* reaction of Sn(CH3)I3 with HI to form SnI4 and CH4 in the gas phase: ωB97M-V//ωB97X-D3(BJ) ΔH of reaction at 298 K -99.0 kJ/mol, reaction Gibbs energy ΔrG at 100 °C and 1 bar -87.7 kJ/mol, reaction Gibbs energy ΔrG at 200 °C and 1 bar -84.1 kJ/mol, reaction Gibbs energy ΔrG at 300 °C and 1 bar -80.3 kJ/mol, reaction Gibbs energy ΔrG at 400 °C and 1 bar -76.3 kJ/mol
* monoclinic ZrO2 (P21/c), Cl on O's site next to Mg on Zr's site, charge 0, spin 1/2, on the O site with 3 Zr at a mean 2.09 Å, about C1 symmetry, nucleus: O with 3 Zr at 2.05 to 2.13 Å, 2.69 Å from the atom with the most spin: DFT-HSE06 (remark: this charge is never the stable one) p-projected spin magnetization within the atom's PAW sphere 0.027 electrons
* amorphous SiO_x (x = 1.75) in a supercell of composition Si40O70, reaction Si-O + HBr → Si-Br + H-O of one molecule with one Si-O bond, one bond chosen as representative, 1.62 Å long, coordination 4 O at the attacked Si and 2 Si at the leaving O, angle at that O 127°: r2SCAN+rVV10 (remark: not checked against measurements; the glass is a bond-switching model) relative energy ΔE of the reactant complex (free gas + empty glass = 0) -0.15 eV
* bare (001) surface of monoclinic HfO2, Zr atom (bonded to 4 Cl, and to 2 O of the surface) of intact adsorbed ZrCl4, θ = 0.95 nm⁻²: r2SCAN on r2SCAN+rVV10 geometries (remark: the surface is metastable, as it has a lower form; partly dissociated, with a bond stretched by over 18%; a bond of the surface opens) Bader charge on Zr in the ground state 2.48 e, net Bader charge of the core-ionized zirconium atom, core-hole charge included 2.44 e, increase in the adsorbate's Bader electron population with the core hole (an overestimate of the charge transfer) 0.47
* the product complex of the gas-phase protolysis HfCl3F + HCl → HfCl4 + HF, singlet: ωB97M-V//ωB97X-D3(BJ) (remark: not checked against measurements) enthalpy at 298 K with respect to the infinitely separated reactants -3.3 kJ/mol
* amorphous ternary oxide containing indium and gallium in a mole ratio of 3 to 1, In atom (bonded to 6 O; to 5 O without the defect; 3.69 Å from the defect) at an O vacancy holding one H (charge +1; as H on metal; the missing O was bonded to 4 In; nearest metals In at 2.2 Å, In at 2.3 Å, In at 2.3 Å, In at 2.4 Å and In at 3.6 Å): LAK on r2SCAN geometries (remark: such values missed their lab check, which had only other elements; a learned potential made the glass; the sign means little, as η is near 1) ¹¹⁵In C_Q 174 MHz
* MoN (Pnma), In migration by the vacancy mechanism, on Mo's site, paired with a vacancy of Mo, axes b < c < a, rich limits set by the pure elements or spontaneous vacancies, ignoring other compounds: RPBE on r2SCAN geometries (remark: the same calculation in r2SCAN missed its lab check; the perfect host can distort, which makes this less sure; a structure wasn't relaxed in its final electronic state; diffusion in real samples may be far faster) activation energy for diffusion including vacancy formation in the molybdenum-rich limit 2.76 eV, activation energy for diffusion including vacancy formation in the nitrogen-rich limit 2.32 eV
* gaseous SnF4(OMe2), name: (dimethyl ether)tetrafluorotin: binary-encounter-Bethe (BEB) theory on G0W0 levels//ωB97X-D3(BJ) (remark: not checked against measurements) Maxwell-averaged electron ionisation rate coefficient ⟨σv⟩ at Te = 2 eV 6.1e-17 m³/s, Maxwell-averaged electron ionisation rate coefficient ⟨σv⟩ at Te = 3 eV 9.2e-16 m³/s, Maxwell-averaged electron ionisation rate coefficient ⟨σv⟩ at Te = 5 eV 9.6e-15 m³/s, Maxwell-averaged electron ionisation rate coefficient ⟨σv⟩ at Te = 10 eV 7.1e-14 m³/s
* unfunctionalized (10-10) face of ZnO in the wurtzite structure, Zn atom (in C2H5Zn; bonded to C, and to O of the surface) of the adsorbed product of the step ZnEt2 → ZnEt* + Et*, θ = 0.75 nm⁻²: PBEsol ΔSCF on r2SCAN+rVV10 geometries (remark: its lab check passed, but had no case like this; its calibration, in a metal, may not carry over; the product may have lower forms) Zn 2p3/2 BE (vs. E_vac of the adsorbate-free surface, one-point calibration to experiment) 1027.48 eV
* tantalum metal (#136), interstitial Ni (Ni_i) diffusion: PBEsol on r2SCAN geometries (remark: the same calculation in r2SCAN missed its lab check; a lower path may be missing) highest saddle-point energy relative to the substitutional solute 2.86 eV
* β-silicon nitride (#176), defect pair of Ge substituting for Si and P substituting for Si, charge 0, spin 1/2, about C1 symmetry, nucleus: Si with 4 N at 1.74 Å, 4.52 Å from the atom with the most spin: PBEsol on HSE06 geometries (remark: this charge is never the stable one; the isotropic part lacks core polarization) A_iso(²⁹Si) -19.1 MHz, A_dip(²⁹Si) (A∥ = A_iso + 2A_dip) -0.86 MHz
* Sc in place of one Si atom 5.1 Å below the Si-terminated C49-TiSi2(021) surface, axes a < c < b: rev-vdW-DF2 (remark: this method missed its lab check on pure metals; the real surface would probably be partly covered by its own adatoms) E_sub (Sc replacing Si, solid Sc and Si as references) 1.32 eV
* bare, unpassivated (100) TiN, C atom (bonded to H and 2 C; one of 3 alike) of intact adsorbed MgCp2, θ = 0.86 nm⁻²: PBEsol ΔSCF on r2SCAN+rVV10 geometries (remark: its lab check passed, but had no case like this; partly dissociated, with a bond stretched by over 18%) EB(C 1s) (EF = 0, calibrated to one experimental line) 284.76 eV
* gallium(III) nitride, defect pair of Li substituting for Ga and a N-site vacancy, charge 0, spin 1/2, about Cs symmetry, nucleus: Ga with 4 N at 1.93 to 1.98 Å, 3.09 Å from the atom with the most spin, mean of 2 alike: r2SCAN on HSE06 geometries (remark: this charge is never the stable one) CQ(⁶⁹Ga) 10.4 MHz, N↑ − N↓ in the atom's Voronoi cell 0.005 electrons
* amorphous In-Ga oxide (In:Ga = 1:5), Ga atom (bonded to 5 O; to 4 O without the defect; 2.63 Å from the defect) at interstitial H (charge +1; as a hydroxyl; nearest metals Ga at 2.5 Å, Ga at 2.6 Å, In at 2.8 Å, Ga at 2.8 Å and Ga at 2.8 Å): HSE06 on r2SCAN geometries (remark: such values missed their lab check; a learned potential made the glass; includes a lasting rearrangement of the glass) ⁷¹Ga quadrupole coupling C_Q (eQV_zz/h) 26.7 MHz
* subsurface interstitial P under the Ir(100) surface, 1.7 P atoms/nm², most stable site up to 2.15 Å deep: r2SCAN+rVV10 on rescaled rev-vdW-DF2 geometries (remark: the same calculation in rev-vdW-DF2 missed its lab check on pure metals; the real surface reconstructs, unlike this one; a host atom moved far off its site; reference state: not fully relaxed) energy relative to the adsorbed state P* 3.14 eV